DFT results

| compound | symmetry | method | energy separation ΔE to the next valence band [eV] |
|---|---|---|---|
| C10H6F2N4 | #2 | r2SCAN+rVV10 | 0.00 |
| Nd2OSeF2 | #176 | r²SCAN | 0.00 |
| Ba3WO6 | P21/c | r²SCAN | 0.00 |
| SrAl12O19 | P63mc | r²SCAN | 0.00 |
| RbMgBr3 | #194 | r2SCAN+rVV10 | 0.19 |
| SrZnOSe | #36 | r²SCAN | 0.05 |
| C16H18FNO2 | C2 | r2SCAN+rVV10 | 0.09 |
| Cs2Ni2PtSe4 | Fmmm | r2SCAN+rVV10 | 0.15 |
| MgBr2·9H2O | #15 | r2SCAN+rVV10 | 0.00 |
| BiCuSe2 | #62 | r2SCAN+rVV10 | 0.00 |
| RbK2YCl6 | #146 | r2SCAN+rVV10 | 0.00 |
| C14H14MoO6 | #2 | r2SCAN+rVV10 | 0.00 |